wurtzite CdS (P63mc) by DFT-r2SCAN -> m*_e along the lightest axis 0.16 m0, largest principal value of the conduction-band effective mass tensor 0.17 m0, interband spacing to the next-higher band at the electron band edge 1.59 eV, minimum energy separation to the next conduction band for states near the CBM 1.50 eV, abs(E_c↑ − E_c↓) 0.00 eV, hole effective mass in the lightest direction 1.16 m0; vs measured: electron mass = 0.2 m_e (at Γ), hole mass = 0.8 m_e (density-of-states)
SrLaMgRuO6 (Pc) by DFT-r2SCAN -> formation energy per atom -2.71 eV per atom
Hf₃ZrC₂ (R3̄m) by Eliashberg theory (on r²SCAN's linear response, with PBEsol's spin-orbit correction) -> Sommerfeld coefficient γ (r2SCAN, SOC-corrected where applicable) 11.52 mJ/(mol K²), r2SCAN superconducting critical temperature from the anisotropic Eliashberg equations with any spin–orbit coupling (SOC) correction applied 0.6 K, electron-phonon coupling constant λ 0.43, r2SCAN superconducting transition temperature from isotropic Eliashberg theory including any spin-orbit correction 0.5 K, r2SCAN London penetration depth λ_L in the clean limit, including any SOC correction 67 nm, ξ_0 (clean limit, r2SCAN + any SOC correction) 690 nm
BaSrMn2O6 (P63/mmc), (10-10) surface by r²SCAN+U (remark: may be polar) -> γ_surf 1.19 J/m^2
Ag₂BeSiTe₄ (I4̄2m) by DFT-r2SCAN -> density 5.61 g/cc, energy relative to competing phases 61 meV/atom, E_coh 3.05 eV per atom
Sc₄Zn₃Ga (R3̄m) by Meep, on r²SCAN -> photomask dense-line image contrast 91.2 %, two-pitch best-focus delta of the mask 11.2 nm
Li₄Co₃Fe(PO₄)₄ (Pm), temperature: 300, mass of: Li, mass: 1.0 by Boltzmann equation in PET-OMat, on a structure that the potential relaxed and DFT didn't, with Li's mass set to 1 -> mean relative phonon linewidth at 300 K (BTE, machine-learning potential, one element's mass changed) 4.42 %, off-diagonal share of the phonon thermal conductivity at 300 K (BTE, machine-learned force field, mass of one atomic species changed) 15.53 %, proportion of heat-carrying phonon scattering due to 4-phonon interactions at 300 K (Peierls-Boltzmann equation, machine-learning force field, one element assigned a different mass) 8.1 %, Λ_50 at 300 K (phonon BTE, MLIP, mass of one element changed) 14.7 nm
CuAlSiSe₄ (I4̄), temperature: 300 by DFT-HSE06 -> HSE06 lattice thermal conductivity κ_lat in the c direction at 300 K from the phonon Boltzmann equation 6.16 W/(m·K)
KCa₂LaF₈ (I4/mmm) by DFT-r2SCAN -> density 3.77 g/cc, energy relative to competing phases 39 meV/atom, E_coh 5.43 eV per atom
BaRh₂Ga₂ (I4/mmm) by DFT-r2SCAN -> density 7.73 g/cc, energy relative to competing phases 37 meV/atom, E_coh 4.43 eV per atom, density of states at the Fermi level 0.29 per eV per atom
YbNi4Cd (F-43m), (100) surface by DFT-r2SCAN -> WF 4.29 eV
BaPd₂Al₅ (P4mm) by r²SCAN, with independent particles -> film extinction coefficient at 193 nm 1.64, real part of the film's complex refractive index at 193 nm 0.97, layer thickness d (OD = 3, λ = 193 nm) 69 nm
Ag₂In₂Te₃S (C2) by r²SCAN+rVV10 -> r2SCAN phonon thermal conductivity in the a direction at 300 K from Boltzmann transport theory 0.84 W/(m·K), b-axis κ_l at T = 300 K obtained by solving the BTE with the r²SCAN functional 0.88 W/(m·K), κ_L,c(300 K) from DFT (r2SCAN) + phonon BTE 0.75 W/(m·K), Λ_50 at 300 K (phonon BTE, r2SCAN) 30.9 nm, r2SCAN-BTE orientationally averaged lattice thermal conductivity at 300 K in the isotopically pure limit 0.80 W/(m·K), r2SCAN BTE 4ph share of heat-carrying phonon scattering at T = 300 K 29.1 %
TlGeS (R3̄m) by vdW-DF3-opt2 -> atomic volume 26.7 Å3/atom
Bi₅Se₈ (F4̄3m) by r²SCAN, with independent particles -> film extinction coefficient at 193 nm 1.77, real part of the film's complex refractive index at 193 nm 0.88
Rb₂SeCl₆ (Fm3̄m) by Boltzmann equation in r²SCAN -> mean relative phonon linewidth at 300 K (r2SCAN) 11.2 %
gamma-In₂Se₃ (P6₁) by Boltzmann equation in r²SCAN -> fractional contribution of intermode tunnelling to κ_ph at T = 300 K from the phonon Boltzmann equation in r2SCAN 12.00 %, κ_ph anisotropy (most conductive over least conductive direction) at T = 300 K in r2SCAN 1.01, lattice thermal conductivity along the least conductive direction at 300 K (r2SCAN) 1.27 W/(m·K), mean relative phonon linewidth at 300 K (r2SCAN) 3.1 %, lattice thermal conductivity (κ_xx + κ_yy + κ_zz)/3 at 300 K (r2SCAN, BTE) 1.28 W/(m·K); vs measured: In2Se3 (α): thermal conductivity = 1.05 W/(m K) (300 K)
Y₃AlO₆ (Cmc2₁) by DFT-HSE06 -> atomic volume 13.0 Å3/atom
Rb₂Sb₄O₁₁ (C2/m) by DFT-HSE06 -> calculated band gap E_g 3.94 eV
NiV₄S₈ (C2/m), double counting: following, kelvin: 600 by r²SCAN+DMFT at 600 K, paramagnetic -> charge gap of the paramagnetic DMFT solution 0.0 eV, largest unscreened (instantaneous) local moment along one axis within DMFT 1.94 μB
YTlSn (Cmcm), start: r²SCAN by G0W0@r²SCAN -> hot-electron lifetime at 2 eV (G0W0) 7.3 fs, G0W0 electron inelastic mean free path at 2 eV 3.6 nm, inelastic lifetime τ of 2 eV holes in the G0W0 approximation 6.9 fs, hole IMFP at 2 eV (G0W0) 3.27 nm, G0W0 electron inelastic mean free path at 5 eV 0.8 nm
La4Co (I41/amd), (101) surface, no spin by r²SCAN+rVV10 -> γ_surf 0.79 J/m^2
MgCd₃S₄ (P4̄3m) by DFT-r2SCAN -> net magnetization 0.00 μB/atom
Rb₂TeO₄ (P2₁/c) by r²SCAN+rVV10 -> calculated band gap E_g 2.90 eV